Simulation summary

| crystal | symmetry | system | theory | remark | result |
|---|---|---|---|---|---|
| SnSi4C | Imm2 | neutral Si vacancy (site 2 of 4), 30-atom cell | GGA-PBEsol | - | electronic density of states near the Fermi level (within about 0.4 eV) 0.139 states/eV per atom |
| BeGePAs | #9 | - | mBJ | - | computed maximum bandgap in the neighbourhood of the Fermi energy 1.371 eV; computed gap between the highest occupied and lowest unoccupied levels 1.371 eV |
| AlIn5As3Sb3 | #6 | substitutional Zn impurity at the In site (ZnIn) (site 4 of 5), substitution level 1/10 | r²SCAN | - | unit cell dimension a 7.664 Å; unit cell dimension b 4.337 Å; lattice parameter c 10.84 Å; avg. dopant–NN distance (4 neighbors) 2.557 Å; atomic volume change ΔΩ/Ω_0 -2.217 % |
| In2Au5 | #15 | (100) surface, 13.1 Å slab | HISS | doubtful: it includes the strain energy of another functional's geometry | surface energy 0.9 J/m^2 |
| V2MnBaLi2O8 | #147 | neutral Li vacancy (Vac(Li)), 42-atom supercell | DFT-LDA | - | computed gap between the highest occupied and lowest unoccupied levels 0.047 eV |
| H-phase AlTi2C | - | substitutional Ir impurity at the Al site (IrAl), substitution level 1/8 | optB88-vdW | doubtful: it includes the strain energy of another functional's geometry | substitution energy 0.5 eV |
| Cu3InO2 | #64 | (110) surface, 9.2 Å slab | HSE | doubtful: it includes the strain energy of another functional's geometry | surface energy 0.5 J/m^2 |
| TiMoTaC3 | C2/m | - | GGA-PBEsol | - | electronic density of states near the Fermi level (within about 0.4 eV) 0.385 states/eV per atom |
| CrZr2N3 | #71 | (010) surface, 9.0 Å slab | HSE | - | net magnetic moment μ 0.4 Bohr magnetons per atom |
| RuTi5 | #123 | (110) surface, 8.5 Å slab | r²SCAN | - | WF 4.1 eV |
| B5P2AsSb2 | #1 | - | HSE | - | unit cell dimension a 4.850 Å; unit cell dimension b 5.910 Å; lattice parameter c 5.952 Å; theoretical density 5.076 g/cm3; average nearest-neighbor distance ⟨d_NN⟩ 2.030 Å; average distance between Sb and its 4 nearest neighbours 2.237 Å |
| InPdCa | #157 | neutral interstitial H (H(i)), vs. pure elements, 27 atoms/cell | r²SCAN | - | defect formation enthalpy ΔH_f -0.2 eV |